{"compound": "TiZrN2", "space_group": "C2/m", "method": "r2SCAN", "density of states within about 0.4 eV of the Fermi energy [states/eV per atom]": 0.384}